DFT results

[HSEsol] AgAu4I3Br2 (space group C222_1, #20) (remark: without LO-TO splitting): highest zone-center phonon = 232 cm⁻¹